Calculations on F₂/Co(0001), clean surface (coverage 1.19 per nm², reacted: split into 2 × F (on Co), 1 F-F bond opened) with rev-vdW-DF2 yield a closest bonding distance of adsorbate F to surface Co of 2.02 Å.